Computed values

α-Al$_{2}$O$_{3}$ (R$\bar{3}$c), substitutional Fe impurity at the Al site, charge -1, spin 2, about C1 symmetry, nucleus: Al with 6 O at 1.86 to 1.98 Å, 3.43 Å from the atom with the most spin by hybrid DFT (HSE06) (remark: the isotropic part lacks core polarization) => ²⁷Al principal hyperfine constant A$_{ii}$ (smallest in magnitude) 1.23 MHz, intermediate-magnitude principal component of A(²⁷Al) 1.35 MHz, largest-magnitude principal component of A(²⁷Al) 3.09 MHz